First-principles data

## InBiTe2 (R3m), conduction-band electrons
HSE06 + SOC results
Seebeck coefficient (1e+18 cm⁻³ doping, 900 K): 12 uV/K
Seebeck coefficient (1e+19 cm⁻³ doping, 900 K): 2 uV/K
Seebeck coefficient (1e+20 cm⁻³ doping, 900 K): -84 uV/K
Seebeck coefficient (1e+21 cm⁻³ doping, 900 K): -99 uV/K

## CdTi2C (P6_3/mmc)
r²SCAN results
energy below which phonons contribute half of the electrical resistivity at 77 K: 12 meV

## magnesium telluride (P4_2/mnm)
r2SCAN and r2SCAN+rVV10 results
static εr: 7.0
measured: MgTe (β, wurtzite, P63mc): static permittivity 6.1

## VNb6Tl2Cl18 (R-3), at 300 K
r2SCAN+U results
a-axis κph within one 100 nm crystallite: 0.34 W/m·K
lattice contribution to the thermal conductivity along b within one grain of size 100 nm: 0.34 W/m·K
lattice contribution to the thermal conductivity along c within one grain of size 100 nm: 0.38 W/m·K

## Tl2SiS3 (P-1)
r2SCAN+rVV10 results
average volume per atom: 25.8 Å3/atom

## Sn2Bi2Se5 (P-3m1)
r2SCAN + SOC results
remark: The undoped crystal's own electrons and holes change the coefficient by 10 μV/K or more up to 10¹⁹ per cm³ at 300 K, up to 10²⁰ at 600 K and up to 10²⁰ at 900 K, and the second set's often at heavier doping and lower temperature too. Those values hang on the gap, and on giving electrons and holes the same relaxation time. r2SCAN usually makes a gap too narrow. HSE06 gives these bands a gap of 0.14 eV
300 K intrinsic carrier concentration: 4.5e+18 per cm³
600 K intrinsic carrier concentration: 2.7e+19 per cm³
900 K intrinsic carrier concentration: 7.2e+19 per cm³

## ordered Ga0.5Al0.5Sb (R3m)
r²SCAN results
slope of the VB edge energy vs. temperature at room temperature in a fixed cell: 0.15 meV/K
fixed-lattice zero-point renormalisation of the valence band edge: 19 meV
VBM renormalization at room temperature without thermal expansion: 53 meV

## CoKRb2F6 (C2/m)
r2SCAN+U results
remark: has imaginary modes; without LO-TO splitting
ω_max(Γ): 530 cm-1

## La5YN6 (C2/m)
r2SCAN + SOC results
remark: The undoped crystal's own electrons and holes change the coefficient by 10 μV/K or more up to 10¹⁸ per cm³ at 300 K, up to 10²⁰ at 600 K and up to 10²⁰ at 900 K, and the second set's often at heavier doping and lower temperature too. Those values, of which some even have their sign reversed, hang on the gap, and on giving electrons and holes the same relaxation time. r2SCAN usually makes a gap too narrow. HSE06 gives these bands a gap of 0.74 eV
300 K intrinsic carrier concentration: 2e+17 per cm³
600 K intrinsic carrier concentration: 7.9e+18 per cm³
900 K intrinsic carrier concentration: 3.9e+19 per cm³

## ZnCN2 (R-3m)
r²SCAN results
mean phonon frequency ⟨ω⟩ for Zn atoms: 150 cm-1
mean phonon frequency ⟨ω⟩ for C atoms: 867 cm-1
mean phonon frequency ⟨ω⟩ for N atoms: 579 cm-1

## Ga2CaBa2As4 (C2/m), at 600 K
r2SCAN+rVV10 results
lattice thermal conductivity: 1.0 W/m·K
isotopically pure lattice thermal conductivity: 1.0 W/m·K
lattice thermal conductivity at a grain size of 100 nm: 0.87 W/m·K
lattice component of thermal diffusivity: 0.67 mm²/s
CV per unit volume: 1.54 MJ/(m³ K)
anharmonic phonon linewidth as a percentage of phonon frequency (weighted by heat capacity): 4.4

## MgTe2O5 (Pbcn), at 600 K
r²SCAN results
a-axis κph within one 100 nm crystallite: 1.5 W/m·K
lattice contribution to the thermal conductivity along b within one grain of size 100 nm: 1.4 W/m·K
lattice contribution to the thermal conductivity along c within one grain of size 100 nm: 1.4 W/m·K